Simulation summary

P at the Rh/SiO2 coincidence phase boundary, (111) plane of Rh against the O-terminated (0001) plane of α-quartz SiO2, interfacial solute density of one atom per 0.81 nm², 13:4 surface cells in coincidence at 13.9°, SiO2 side strained by -1.5% and -1.5% by r²SCAN (remark: this method missed its lab check; an idealized interface, with no sites tried inside the SiO2; a lower, rearranged form isn't counted; may depend strongly on the coverage; the host has moments that may be an artifact; the fracture surfaces are metastable; the bare oxygen-rich face may have a lower form) -> change in ideal work of separation per segregant atom, Rice-Wang thermodynamic model, segregant on the Rh fracture surface (negative if embrittling) -0.63 eV, solute-induced change in work of separation, with the solute on the Rh side after fracture -0.12 J m-2